formula; system; functional; remark; result
a-Al₂O₃; reaction Al-O + HF → Al-F + H-O of one molecule with one Al-O bond, at one 1.85 Å bond picked for a low transition state, with the attacked Al bonded to 5 O, and the leaving O to 3 Al at angles of 92° and 145° to the bond, in the product; r2SCAN+rVV10; "a learned potential made the glass; the attacked bond doesn't fully break"; "net Bader charge of the aluminum atom under attack 2.52 e; q_Bader(leaving O) -1.56 e; Bader charge of the molecule-derived F -0.86 e; QTAIM charge of the transferred H atom 0.68 e"
amorphous Zr2Al2O7; reaction Al-O + H2O → Al-OH + H-O of one molecule with one Al-O bond, at one 2.08 Å bond picked as typical, with the attacked Al bonded to 5 O, and the leaving O to 2 Al and 2 Zr at angles of 91°, 94° and 109° to the bond, with the molecule beside it, before it reacts; r2SCAN+rVV10; "a learned potential made the glass; other bonds change too"; "net Bader charge of the aluminum atom under attack 2.49 e; q_Bader(leaving O) -1.43 e; Bader charge of the molecule-derived O -1.41 e; QTAIM charge of the transferred H atom 0.64 e"
amorphous AlN; reaction Al-N + HBr → Al-Br + H-N of one molecule with one Al-N bond, at one 1.87 Å bond picked as typical, with the attacked Al bonded to 4 N, and the leaving N to 3 Al at angles of 110° and 114° to the bond, before the molecule comes; r2SCAN+rVV10; a learned potential made the glass; "net Bader charge of the aluminum atom under attack 2.41 e; q_Bader(leaving N) -2.34 e"
a-Al₃O₃N; reaction Al-N + H2O → Al-OH + H-N of one molecule with one Al-N bond, at one 1.87 Å bond picked for a low transition state, with the attacked Al bonded to 3 O and 1 N, and the leaving N to 4 Al at angles of 87°, 116° and 129° to the bond, in the product; r2SCAN+rVV10; "a learned potential made the glass; other bonds change too; the attacked bond doesn't fully break"; "net Bader charge of the aluminum atom under attack 2.48 e; q_Bader(leaving N) -2.00 e; Bader charge of the molecule-derived O -1.48 e; QTAIM charge of the transferred H atom 0.38 e"
a-HfAl₂O₅; reaction Al-O + H2O → Al-OH + H-O of one molecule with one Al-O bond, at one 1.71 Å bond picked for a low transition state, with the attacked Al bonded to 4 O, and the leaving O to 2 Al and 1 Hf at angles of 123° and 128° to the bond, in the product; r2SCAN+rVV10; "a learned potential made the glass; other bonds change too; the attacked bond doesn't fully break"; "net Bader charge of the aluminum atom under attack 2.50 e; q_Bader(leaving O) -1.50 e; Bader charge of the molecule-derived O -1.52 e; QTAIM charge of the transferred H atom 0.65 e"